DFT results

Ta2Au in Fmmm by PET-OMat-S (machine-learned potential) → formation enthalpy -0.11 eV/atom
trigonal BaGe2ScZn2 in P-3m1 by r²SCAN → formation enthalpy -0.57 eV/atom
Cr5Pt in Cmmm by AM05 (remark: doubtful: it includes the strain energy of another functional's geometry) → formation enthalpy 0.09 eV/atom
orthorhombic C4Hf3Nb in Pmmm by LDA → formation enthalpy -0.94 eV/atom
trigonal OSc6 in P-31m by HSE06 → formation enthalpy -0.87 eV/atom
monoclinic HfS3Se5Ti3 in Pm by rVV10 → formation enthalpy -1.26 eV/atom
orthorhombic GaV in Cmcm by PET-OMat-S (machine-learned potential) → formation enthalpy -0.12 eV/atom
Mg2Zn4Se4STe in P1 by r²SCAN → formation enthalpy -1.01 eV/atom
Be4Te3O in P-43m by r²SCAN → formation enthalpy -0.66 eV/atom
tetragonal tungsten digermanide (WGe2) in I4/mmm by SOGGA11 → formation enthalpy -0.01 eV/atom
BaRuCuGe2 in I-4m2 by revTPSS → formation enthalpy -0.35 eV/atom
monoclinic AlGaIn2PSb3 in Pm by HSE06 → formation enthalpy -0.20 eV/atom
V3TiC4 in Cmmm by r²SCAN → formation enthalpy -0.71 eV/atom
monoclinic O4SrY in Cm by r²SCAN → formation enthalpy -2.50 eV/atom
Pt3Ag2 in P-3m1 by MS0 → formation enthalpy 0.02 eV/atom
rhombohedral Ba3Lu4O9 in R-3 by r²SCAN → formation enthalpy -3.49 eV/atom